Computed values

RPBE//rev-vdW-DF2 predicts that an adlayer of CH3C on Al/Cu-terminated θ-CuAl2(101) (slab cell with a surface area of 1.41 nm²) (remark: not checked against measurements; the surface itself rearranges) has a mean formation energy per adsorbate (2.8 per nm², against CH4(g) and H2(g)) of 3.03 eV, a mean formation energy per adsorbate (4.3 per nm², against CH4(g) and H2(g)) of 3.03 eV, a mean formation energy per adsorbate (5.7 per nm², against CH4(g) and H2(g)) of 3.03 eV, a mean formation energy per adsorbate (8.5 per nm², against CH4(g) and H2(g)) of 3.30 eV and a mean formation energy per adsorbate (9.9 per nm², against CH4(g) and H2(g)) of 3.47 eV. PBEsol ΔSCF on r2SCAN geometries predicts that Ta on Si's site in beta-Si3N4 (P63/m) (charge -1, atom: N with 2 Si at 1.66 to 1.69 Å and 1 Ta at 1.95 Å, 1.9 Å from the defect) (remark: such values missed their lab check; the ground state's spin is unsure) has a core-level N 1s binding-energy shift (relative to the same site in the perfect crystal) of -1.51 eV and a core-level N 1s binding-energy shift (relative to the mean over N's sites in the perfect crystal) of -1.42 eV.